At the r²SCAN+U level, the Cr$_2$Te$_4$O$_{11}$ (001) surface (space group #14) (O termination above O and Te) shows a μ$_{loc}$ (topmost Cr atoms) of 2.28 μ_B. According to r2SCAN meta-GGA, the scheelite-type GdVO$_4$ (101) surface (Gd termination above O) has a μ$_{loc}$ (topmost Gd atoms) of 6.81 μ_B. According to r2SCAN meta-GGA, the HfMnSb$_2$ (01$\bar{1}$1) surface (space group #164) (half a plane of Mn termination above Sb) has a μ$_{loc}$ (topmost Mn atoms) of 3.66 μ_B. At the r²SCAN+rVV10 level, the OsBr$_4$ (010) surface (space group #61) (Br termination above Br and Os) shows a μ$_{loc}$ (topmost Os atoms) of 1.09 μ_B. According to r²SCAN+U, the (001) surface of Ba4Mn3O10 (space group Cmce) (ending in half a plane of O over BaMnO2, Ba, 2 O, Mn, 2 O, Ba, BaMnO2, 2 O and Mn) has a μ$_{loc}$ (topmost Mn atoms) of 2.36 μ_B. At the r2SCAN meta-GGA level, the Zr$_2$FeNiIr$_2$Al$_2$ (001) surface (space group #115) (half a plane of NiIr termination above ZrAl) shows a μ$_{loc}$ (topmost Fe atoms) of 1.98 μ_B. According to r2SCAN meta-GGA, the (100) surface of half-Heusler MnIrSb (space group F-43m) (ending in half a plane of Ir over MnSb) has a μ$_{loc}$ (topmost Mn atoms) of 3.96 μ_B. According to r2SCAN meta-GGA, the (221) surface of Ni5Pt3 (space group Cmmm) (ending in Ni5Pt3 over Ni5Pt3) has a μ$_{loc}$ (topmost Pt atoms) of 0.34 μ_B and a μ$_{loc}$ (topmost Ni atoms) of 1.02 μ_B. At the r2SCAN meta-GGA level, the (10-11) surface of PdGeF6 (space group R-3) (ending in half a plane of Pd over F) shows a μ$_{loc}$ (topmost Pd atoms) of 0.01 μ_B. According to r2SCAN meta-GGA, the VRhAs (001) surface (space group #62) (V termination above As) has a μ$_{loc}$ (topmost V atoms) of 2.16 μ_B. According to r²SCAN+U, the (111) surface of TaWO4 (space group Cmmm) (ending in 2 O over TaW) has a μ$_{loc}$ (topmost W atoms) of 1.33 μ_B. According to r2SCAN meta-GGA, the (001) surface of NbCoAs (space group Pnma) (ending in Co over As) has a μ$_{loc}$ (topmost Co atoms) of 1.66 μ_B. At the r2SCAN meta-GGA level, the Bi$_2$NiCoO$_6$ (10$\bar{1}$) surface (space group #14) (2 O termination above O) shows a μ$_{loc}$ (topmost Ni atoms) of 0.77 μ_B. According to r²SCAN+U, the (001) surface plane of CoFeO(PO$_4$) (space group #62) (2 O termination above Fe) has a μ$_{loc}$ (topmost Fe atoms) of 3.70 μ_B and a μ$_{loc}$ (topmost Co atoms) of 2.54 μ_B. According to r2SCAN meta-GGA, the NiIrO$_4$ (110) surface (space group #109) (2 O termination above NiIr) has a μ$_{loc}$ (topmost Ni atoms) of 1.33 μ_B. According to r2SCAN meta-GGA, the BaFeN$_2$ (110) surface (space group #64) (BaN termination above N) has a μ$_{loc}$ (topmost Fe atoms) of 1.55 μ_B.